Computed values

| Crystal | Case | Functional | Result |
|---|---|---|---|
| gaseous SiF2(OH) | name: difluoro(hydroxo)silicon | ωB97X-D3(BJ) | Hirshfeld charge on the Si atom 0.50 e; Hirshfeld charge on each F atom -0.19 e; Hirshfeld charge on the hydroxo ligand -0.11 e; Hirshfeld spin population on the Si atom 0.76; Hirshfeld spin population on each F atom 0.07; Hirshfeld spin population on the hydroxo ligand 0.11 |
| gaseous Si(iPr)Cl3 | name: trichloro(isopropyl)silane | ωB97X-D3(BJ) | Hirshfeld charge on the Si atom 0.35 e; Hirshfeld charge on the isopropyl ligand -0.02 e; Hirshfeld charge on each Cl atom -0.11 e |